Computed values

A two-dimensional structure of vanadium diselenide was studied in DFT (PBEsol), where its density of states within about 0.2 eV of the Fermi level equals 0.695 states/eV per atom, its spin polarisation near the Fermi level equals -12.83 % and its largest spin moment on one atom equals 0.300 μB.
NiCuAl (F-43m) was studied in PET-OMat-S (machine-learned potential), where its volume equals 14.3 Å³/atom.
Within DFT (PBE), MnFeCo (I4mm) (+2.25% shear strain between [100] and [001]) (remark: doubtful) is found to have a density of states within about 0.2 eV of the Fermi level of 1.502 states/eV per atom, a mean Fermi velocity of 2.510 10⁵ m/s, a spin polarisation near the Fermi level of -28.04 %, a largest spin moment on one atom of 1.874 μB, an energy relative to the unstrained cell of 2.570 meV/atom and a shear stress of 3.388 GPa.
Within PBE+D3(BJ), B2 cesium iodide is found to have a calculated smallest direct gap of 3.967 eV. When CsI (Pm-3m) is measured, the band gap is 6.2 eV.